| formula | space group | system | theory | remark | result |
|---|---|---|---|---|---|
| NaSr<sub>3</sub>Mn<sub>4</sub>O<sub>12</sub> | P-3m1, trigonal | - | r²SCAN | - | density 5.06 g/cm³; energy above competing phases 56 meV/atom; cohesive energy 5.05 eV/atom; states at Fermi level 0.50 per eV per atom |
| BeSi<sub>4</sub>O<sub>9</sub> | P-1, triclinic | - | HSE | - | formation energy -2.90 eV/atom |
| NbNiP | Pnma | - | r²SCAN | - | volume 12.9 Å³/atom |
| ZrTa11Ge24 | C222 | - | r²SCAN | - | volume 16.2 Å³/atom |
| Cu2BeSiSe2S2 | Pc | - | HSE06 with spin-orbit coupling where it matters, averaged at 300 K, over all directions | - | mean hole mass in HSE06 0.91 mₑ |
| MnGaO3 | P-1 | - | HSE | - | lead of parallel spins over the best other order -21 meV per magnetic atom |
| V<sub>3</sub>C<sub>2</sub> | R-3c, rhombohedral | - | GGA-PBEsol | - | density 5.88 g/cm³; energy above competing phases 38 meV/atom; states at Fermi level 0.74 per eV per atom |
| Cu3PS4 | I-42m | - | a fit to the RPA's screening (on r2SCAN's bands) | - | inverse range of the screening 1.32 Å⁻¹ |
| Hf3Ni7 | P-1 | - | r²SCAN | - | magnetic moment 0.00 μB/atom |
| RbAsN<sub>2</sub> | Cmce, orthorhombic | - | r²SCAN | - | magnetic moment 0.00 μB/atom |
| Lu<sub>5</sub>Se<sub>6</sub>S<sub>2</sub> | P4<sub>3</sub>32, cubic | (110)-oriented surface | r2SCAN+rVV10 | - | surface energy 0.73 J/m2 |
| SrCu2O4 | I41/a | - | r2SCAN+U | - | shear modulus 46 GPa; Young's modulus 123 GPa |
| Pt2Ti4N3 | P-3m1 | (0001) surface | RPBE | on (0001), next to Pt | barrier to splitting gaseous H2O in RPBE 1.52 eV; transition-state energy for splitting H2O in RPBE 1.52 eV |
| Ba<sub>3</sub>CaMg<sub>2</sub>Sn<sub>3</sub> | P4/nmm, tetragonal | - | r²SCAN | - | formation energy -0.72 eV/atom |
| Ca<sub>2</sub>WTeO<sub>8</sub> | P2/c, monoclinic | - | r²SCAN | - | electronic permittivity by r2SCAN 3.60 |
| CaYZnSbO<sub>6</sub> | Pc, monoclinic | - | r2SCAN+rVV10 | - | density 5.81 g/cm³; energy above competing phases 16 meV/atom; cohesive energy 5.46 eV/atom |
| MgIn<sub>4</sub>Al<sub>2</sub>SiP<sub>8</sub> | P2, monoclinic | (021)-oriented surface, another cut | r2SCAN+rVV10 | may be polar | surface energy 0.99 J/m2 |
| Bi<sub>2</sub>Sb<sub>2</sub>Te<sub>7</sub> | R-3m, rhombohedral | (0001)-oriented surface | r2SCAN+D4 | - | work function 5.32 eV |
| La31SnO32Se8S16 | Cm | - | r²SCAN | - | volume 20.5 Å³/atom |
| β-sulphur trioxide | P2<sub>1</sub>/c, monoclinic | ion: H, by: interstitial, directions: 3 | a learned potential (on structures that it relaxed and DFT didn't) | - | migration barrier for interstitial H in all three directions, by a learned potential 0.77 eV |
| LiIn<sub>5</sub>Se<sub>8</sub> | R-3m, rhombohedral | - | G0W0 with spin-orbit coupling | - | calculated band gap 0.81 eV |
| Cr<sub>2</sub>Si<sub>9</sub>C<sub>9</sub>P<sub>4</sub> | R3m, rhombohedral | (0001)-oriented surface, no spin | r²SCAN | may be polar | surface energy 2.73 J/m2 |
| Lu<sub>15</sub>In<sub>4</sub>NbN<sub>20</sub> | R3m, rhombohedral | (01-15)-oriented surface | r²SCAN | - | surface energy 1.23 J/m2 |
| CaBiO<sub>2</sub>Cl | P2<sub>1</sub>/m, monoclinic | - | r2SCAN+rVV10 | - | volume 19.4 Å³/atom |